Computed values

Experimentally, Ag2BaGeS4 (I-42m) has a density of 4.93 g/cm³ (tetragonal, calculated from X-ray cell). At the r2SCAN+rVV10 level, tetragonal Ag<sub>2</sub>BaGeS<sub>4</sub> [I-42m] shows a ρ of 4.95 g/cm3, an E<sub>hull</sub> (compound itself excluded from the hull) of -31 meV/atom and a cohesive energy E<sub>c</sub> of 4.05 eV/atom.
According to DFT-r2SCAN, ScVFeSi2 [C2/m] has a ρ of 4.69 g/cm3, an E<sub>hull</sub> (compound itself excluded from the hull) of 159 meV/atom, a cohesive energy E<sub>c</sub> of 5.04 eV/atom and a DOS at the Fermi level of 0.57 per eV per atom.
At the DFT-r2SCAN level, tetragonal EuRhSiH [P4/nmm] shows a ρ of 7.19 g/cm3, an E<sub>hull</sub> (compound itself excluded from the hull) of 19 meV/atom, a cohesive energy E<sub>c</sub> of 4.56 eV/atom and a DOS at the Fermi level of 0.69 per eV per atom.
Experiment gives RbMnF3 (Pm-3m) a density of 4.3 g/cm³ (298 K, X-ray density). According to DFT-r2SCAN, cubic perovskite rubidium manganese fluoride has a ρ of 4.32 g/cm3, an E<sub>hull</sub> (compound itself excluded from the hull) of -36 meV/atom and a cohesive energy E<sub>c</sub> of 4.33 eV/atom.
As measured, K3CoF6 (cubic, Fm-3m) has a density of 3.11 g/cm³. At the r2SCAN+U level, monoclinic potassium hexafluorocobaltate(III) [P2/m] shows a ρ of 2.81 g/cm3 and an E<sub>hull</sub> (compound itself excluded from the hull) of 51 meV/atom.
Experimentally, PtSe2 (P-3m1) has a density of 9.53 g/cm³. At the r2SCAN+rVV10 level, 1T-platinum diselenide [P-3m1] shows a ρ of 9.23 g/cm3, an E<sub>hull</sub> (compound itself excluded from the hull) of -106 meV/atom, a cohesive energy E<sub>c</sub> of 4.28 eV/atom and a DOS at the Fermi level of 0.08 per eV per atom.
Experiment gives FeTa2O6 (P42/mnm) a density of 7.9 g/cm³ (tapiolite, 298 K). At the DFT-r2SCAN level, ferrotapiolite (iron(II) tantalate) shows a ρ of 8.21 g/cm3, an E<sub>hull</sub> (compound itself excluded from the hull) of -14 meV/atom and a cohesive energy E<sub>c</sub> of 6.92 eV/atom.
At the r2SCAN+rVV10 level, tetragonal BaRuO<sub>4</sub> [I4<sub>1</sub>/a] shows a ρ of 5.11 g/cm3, an E<sub>hull</sub> (compound itself excluded from the hull) of 30 meV/atom and a cohesive energy E<sub>c</sub> of 5.22 eV/atom.
According to r2SCAN+rVV10, monoclinic AuInSiSe<sub>4</sub> [C2/c] has a ρ of 5.80 g/cm3, an E<sub>hull</sub> (compound itself excluded from the hull) of 57 meV/atom and a cohesive energy E<sub>c</sub> of 3.57 eV/atom.
According to DFT-r2SCAN, monoclinic Li<sub>3</sub>TiCl<sub>6</sub> [C2/m] has a ρ of 2.30 g/cm3, an E<sub>hull</sub> (compound itself excluded from the hull) of 20 meV/atom and a cohesive energy E<sub>c</sub> of 3.71 eV/atom.
According to r2SCAN+rVV10, KLuPtHfO6 [R3] has a ρ of 9.06 g/cm3, an E<sub>hull</sub> (compound itself excluded from the hull) of 140 meV/atom and a cohesive energy E<sub>c</sub> of 6.08 eV/atom.
At the DFT-r2SCAN level, monoclinic Li<sub>5</sub>PrO<sub>4</sub> [C2/m] shows a ρ of 3.74 g/cm3 and an E<sub>hull</sub> (compound itself excluded from the hull) of 93 meV/atom.
According to r2SCAN+rVV10, monoclinic Ag₂WBr₆ [No. 12] has a ρ of 5.92 g/cm3, an E<sub>hull</sub> (compound itself excluded from the hull) of 99 meV/atom, a cohesive energy E<sub>c</sub> of 3.03 eV/atom and a DOS at the Fermi level of 0.40 per eV per atom.
At the DFT-r2SCAN level, rhombohedral Li<sub>2</sub>RhPd<sub>4</sub>Al<sub>3</sub> [R-3m] (no spin) shows a ρ of 7.76 g/cm3, a cohesive energy E<sub>c</sub> of 4.43 eV/atom and a DOS at the Fermi level of 0.431 per eV per atom.
At the DFT-r2SCAN level, cubic Cs<sub>2</sub>AgTcBr<sub>6</sub> [Fm-3m] shows a ρ of 4.84 g/cm3, an E<sub>hull</sub> (compound itself excluded from the hull) of 74 meV/atom, a cohesive energy E<sub>c</sub> of 3.01 eV/atom and a DOS at the Fermi level of 0.15 per eV per atom.
At the DFT-r2SCAN level, tetragonal KLa(CO<sub>3</sub>)<sub>2</sub> [I-42d] shows a ρ of 2.87 g/cm3, an E<sub>hull</sub> (compound itself excluded from the hull) of 75 meV/atom and a cohesive energy E<sub>c</sub> of 5.94 eV/atom.